{"compound": "titanium trialuminide", "space_group": "I4/mmm, no. 139", "system": "isolated 1.13 nm thick (101) slab, D022 structure, 13 atomic layers, both faces Al-terminated and cut 0.87 Å above the next Al layer, 300 K, current along [1-1-1]", "method": "RPBE on rescaled r²SCAN geometries", "remark": "not checked against measurements", "ballistic-limit G/W [G₀/nm]": 5.30, "ballistic conductance per unit area [×10¹⁵ S/m²]": 0.357, "(G_bal/A)/(G_bal/A)_bulk": 0.710, "conductivity relative to bulk at the same constant relaxation time": 0.538}
{"compound": "baddeleyite (zirconia)", "system": "cadmium substitutional on zirconium (Cd_Zr), net spin 2 μB at charge +2 and 1 μB at charge +1", "method": "DFT-r2SCAN", "remark": "the same atoms are lower as another defect; one charge would lose its carrier to a band; depends on the cell's size; the host also self-traps holes; such barriers missed their lab check, and real ones can be far lower", "E_b,p (classical, CC diagram, q = +1 before capture) [eV]": 0.17}
{"compound": "free-standing (101) slab of tetragonal (P42/nmc) HfO2 with 6 cation layers", "system": "indexed on a 3.6 × 3.6 × 5.2 Å cell, with 2 H2O taken up on each face, doped with 2 Al for Hf and 1 O vacancy per 45 Å² cell, dopants in the outermost cation layer at the face with the lower vacuum level before doping", "method": "r²SCAN on r²SCAN+rVV10 geometries", "remark": "not checked against measurements; includes the doped film's leaving its phase", "ΔE_sol vs. corundum and monoclinic HfO2 [eV per Al]": 0.003}
{"compound": "initially bare 4H-SiC(11-20) after adsorption of 1.9 I per nm²", "system": "1.07 nm² cell", "method": "r²SCAN+rVV10", "mean atoms-in-molecules (AIM) charge by Bader partitioning for added I with Si coordination number 1 [e]": -0.59, "average I–Si bond length of added I bonded to 1 Si [angstrom]": 2.480}
{"compound": "rutile TiO2, clean (110) surface", "system": "ordered monolayer of the sulfonic acid C12H26O3S (R-SO3H → RSO3* + H*, R = dodecyl, H* on a surface anion), 2.61 molecules per nm², 1 per cell", "method": "BEEF-vdW on rev-vdW-DF2 geometries", "remark": "this kind of calculation missed its lab check; sensitive to the slab's thickness; such changes were mostly too negative", "work function shift ΔΦ on coating (vacuum-level step, excluding band bending) [eV]": -0.60}
{"compound": "AlN(0001), with three F for every four top Al atoms", "system": "surface Al atom (bonded to 3 N, and to F of the adsorbate; 1.8 Å below the adsorbate-free surface's top heavy atom; one of 2 alike) beside intact adsorbed WF6, coverage 1.00 per nm²", "method": "r²SCAN ΔSCF on r²SCAN+rVV10 geometries", "remark": "its lab check passed, but had no case like this; the slab has an unscreened polarization field; the slab's own field lowers the top's lines by roughly 0.55 eV against the substrate's; its calibration, in a metal, may not carry over; a bond of the surface opens", "Al 2p3/2 binding energy (referenced to the vacuum level of the adsorbate-free surface, calibrated to one measured line) [eV]": 80.54}
{"compound": "gaseous Ti(OMe)4", "system": "name: tetramethoxotitanium", "method": "binary-encounter-Bethe (BEB) theory on G0W0 levels//ωB97X-D3(BJ)", "remark": "not checked against measurements", "total ionisation cross section σ_ion for 100 eV electrons [Å²]": 23.2, "total ionisation cross section σ_ion for 200 eV electrons [Å²]": 19.2, "total ionisation cross section σ_ion for 500 eV electrons [Å²]": 11.6, "total ionisation cross section σ_ion for 1000 eV electrons [Å²]": 7.13}
{"compound": "hydroxylated hexagonal La2O3(0001) surface at a coverage of 10.0 OH nm⁻²", "system": "N atom (in C6H19N3OTa; bonded to 2 C and Ta) of the adsorbed product of the step O-Ta(NMe2)4* + H2O → O-Ta(NMe2)3(OH)* + HNMe2 (earlier: Ta(NMe2)5 binds at O-H and loses NMe2 as HNMe2), coverage 0.83 per nm²", "method": "r²SCAN ΔSCF on r²SCAN+rVV10 geometries", "remark": "not checked against measurements; one of several forms of this termination; the surface is metastable, as it has a lower form; the product may have lower forms; a little less sure, as it converged slowly", "N 1s binding energy shift with respect to N bonded to 2 C and Ta in gaseous pentakis(dimethylamido)tantalum, average of 5 such atoms [eV]": -2.01, "screening part of the nitrogen 1s chemical shift, ref. N bound to 2 C and Ta in gaseous PDMAT, averaged over 5 such atoms [eV]": -0.75}